First-principles data

1. Sr2ZnGa4Ge3 (P-4m2, #115), neutral Ge_Ga (site 1 of 3), 40-atom host supercell, chemical potentials taken from the elemental phases: HSE06 hybrid DFT (remark: doubtful: it includes the strain energy of another functional's geometry) formation energy 0.56 eV
2. TaNb3Al12 (P2/m, #10), Ge_Al (site 1 of 6), sublattice concentration 1/24: DFT-LDA (remark: doubtful: it includes the strain energy of another functional's geometry) substitutional energy 0.52 eV
3. Na4NpO5 (I4/m), neutral Np-on-Na antisite, 30-atom cell: MS-PBEl net spin magnetization integrated over the cell 9 Bohr magnetons, largest local magnetic moment (spin contribution) 2.809 Bohr magnetons
4. Sr2Bi2O2S3 (C2/m), (010) surface, 5.9 Å film: HSE06 hybrid DFT computed energy band gap 0.44 eV
5. Y5ScRh3Pd3 (Imm2): PET-MAD-S 1.6 (machine-learned potential) volume 20.1 A^3/atom
6. V2TiMoO8 (Cmm2): GGA-PBEsol speed of sound (longitudinal, polycrystalline) 8.491 km/s, transverse wave speed c_T in a polycrystalline solid 4.529 km/s, Debye temperature (elastic) 695.0 K
7. Ba2SrPt7B2 (C2/m, #12): GGA-PBEsol N(E) within ~0.4 eV of E_F 0.248 states/eV per atom
8. CsMnTe2 (P-1, #2), Pb_Mn, sublattice concentration 1/8: PBE0 (remark: doubtful: the moment doesn't fit the electron count, so bands are partly filled on this k-mesh) computed largest energy gap near the Fermi level 0.765 eV, computed energy separation between the highest filled and lowest empty states 0.000 eV, net spin magnetization integrated over the cell 4 Bohr magnetons, largest local magnetic moment (spin contribution) 4.248 Bohr magnetons
9. Y5Rh2Pt (Fmmm, #69), neutral V_Pt, 32-atom host supercell, chemical potentials taken from the elemental phases: PET-MAD-S 1.6 (machine-learned potential) (remark: doubtful: it relaxed to a cell whose proportions differ from the given one's by over 8%) formation energy 3.04 eV
10. Au4Cu4Sn (I4/m, #87): GGA-PBEsol min. optical phonon freq. at Γ (imag. as negative) 35.75 cm⁻¹
11. Sc2Ir3In2 (Cm, #8): GGA-PBEsol volume 18.1 A^3/atom
12. LuScGe2 (Pm): DFT-LDA computed energy band gap 0.00 eV
13. Nb3WAl2C2 (P3m1, #156): HSE06 hybrid DFT N(E) within ~0.4 eV of E_F 0.288 states/eV per atom
14. ZrTiZnGa (I-4m2), Li substituting for Ga, 12.5% Li: rMS-RPBEl N(E) within ~0.4 eV of E_F 0.765 states/eV per atom
15. ScRh2CoC (P4/mmm), Pd substituting for Rh, 1 in 12: r²SCAN+SOC N(E) within ~0.4 eV of E_F 0.397 states/eV per atom
16. RuNi2Cu (R3m, #160): PET-OMat-S (machine-learned potential) (remark: without LO-TO splitting) highest optical phonon frequency at Γ 281 cm⁻¹
17. MgZn5S5Se (Cm, #8): HSE06 hybrid DFT computed largest energy gap near the Fermi level 3.178 eV, computed energy separation between the highest filled and lowest empty states 3.178 eV
18. MgRhNiIn(110) slab (F-43m, #216), 6.6 Å thin film: r²SCAN+rVV10 computed energy band gap 0.00 eV
19. Sr2Rh4ZnSn3 (P-4m2, #115): HSE06 hybrid DFT E_form -0.72 eV atom⁻¹
20. NbPtAu (Cmcm, #63): optB88-vdW computed energy band gap 0.00 eV
21. Sc3FeC3 (Cmcm), neutral Sc vacancy (site 1 of 2), 28-atom cell: r2SCAN meta-GGA N(E) within ~0.4 eV of E_F 0.417 states/eV per atom, spin polarization near E_F 7.13 %, net spin magnetization integrated over the cell 5.695 Bohr magnetons, largest local magnetic moment (spin contribution) 1.251 Bohr magnetons
22. powellite (calcium molybdenum oxide), (001) slab, 11.3 Å thin film: GGA-PBEsol electron affinity (EA) 4.12 eV
23. Sc4C3 (I-43d, #220), Fe_Sc, sublattice concentration 1/16: TASK (remark: doubtful: the moment doesn't fit the electron count, so bands are partly filled on this k-mesh) net spin magnetization integrated over the cell 4.852 Bohr magnetons, largest local magnetic moment (spin contribution) 3.196 Bohr magnetons
24. Hf3TiCr2Ir2 (I4mm, #107): GGA-PBEsol Poisson's ratio (Voigt–Reuss–Hill average) 0.322, speed of sound (longitudinal, polycrystalline) 4.503 km/s, transverse wave speed c_T in a polycrystalline solid 2.310 km/s, Debye temperature (elastic) 306.8 K